When the product complex (PC) for the ligand exchange MoO2I2(g) + TiCl4(g) → MoO2ClI(g) + TiCl3I(g) (singlet) is calculated with PBE0-D3(BJ)//ωB97X-D3(BJ) (remark: not checked against measurements), the enthalpy at 298 K relative to the separated reactants is -0.5 kJ/mol.
We ran PW6B95-D3(BJ)//ωB97X-D3(BJ) on the product complex of the gas-phase ligand exchange Ta((CH3)3CN)(N(CH3)2)3 + Al(CH3)3 → Ta((CH3)3CN)(N(CH3)2)2(CH3) + Al(N(CH3)2)(CH3)2 (singlet) (remark: not checked against measurements) and found that its enthalpy at 298 K relative to the separated reactants is -170.3 kJ/mol.
When an intermediate of the gas-phase ligand exchange Ta(N(CH3)2)5 + AlH(CH3)2 → TaH(N(CH3)2)4 + Al(N(CH3)2)(CH3)2 (singlet, with both the old and the new bonds) is calculated with PW6B95-D3(BJ)//ωB97X-D3(BJ) (remark: not checked against measurements), the enthalpy at 298 K relative to the separated reactants is -153.1 kJ/mol.
When the entrance-channel complex of the gas-phase Al(C2H5)(CH3O)2 + CH3OH → Al(CH3O)3 + C2H6 protolysis (singlet) is calculated with PW6B95-D3(BJ)//ωB97X-D3(BJ) (remark: not checked against measurements), the enthalpy at 298 K relative to the separated reactants is -87.0 kJ/mol.
We ran ωB97M-V//ωB97X-D3(BJ) on the reactant complex of the gas-phase abstraction TiCpCl3 + SiCl3 → TiCpCl2 + SiCl4 (doublet) (remark: not checked against measurements) and found that its enthalpy at 298 K relative to the separated reactants is -21.4 kJ/mol.
We ran ωB97M-V//ωB97X-D3(BJ) on the reactant complex of the gas-phase abstraction Mo((CH3)3CN)2(N(CH3)2)2 + OH → Mo((CH3)3CN)2(CH3NCH2)(N(CH3)2) + H2O (doublet) (remark: not checked against measurements) and found that its enthalpy at 298 K relative to the separated reactants is -153.7 kJ/mol.
We ran PW6B95-D3(BJ)//ωB97X-D3(BJ) on the reactant complex of the gas-phase abstraction Rh(cod)Cp + Br → Rh(cyclo[CH2CH2CHCHCH2CHCHCH])Cp + HBr (doublet; cod: 1,5-cyclooctadiene) (remark: not checked against measurements) and found that its enthalpy at 298 K relative to the separated reactants is -113.1 kJ/mol.
When the pre-reaction complex for the gas-phase abstraction reaction AlF3 + GeH3 → AlF2 + GeH3F (doublet) is calculated with ωB97M-V//ωB97X-D3(BJ) (remark: not checked against measurements), the enthalpy at 298 K relative to the separated reactants is -28.7 kJ/mol.
When the product complex of the gas-phase protolysis TaF5 + HBr → TaBrF4 + HF (singlet) is calculated with PBE0-D3(BJ)//ωB97X-D3(BJ) (remark: not checked against measurements), the enthalpy at 298 K relative to the separated reactants is -0.7 kJ/mol.